Computed values

formula	case	theory	remark	integrated spin density summed over all Au sites [electrons]	integrated spin density summed over all Ga sites [electrons]	integrated spin density summed over all Si sites [electrons]
silicon	pair made of substitutional Au and substitutional Ga, charge state 0, S = 1, approximately C_3v symmetry	DD-PBE0 on HSE06 geometries	the ground state is unsure	0.31	0.03	1.66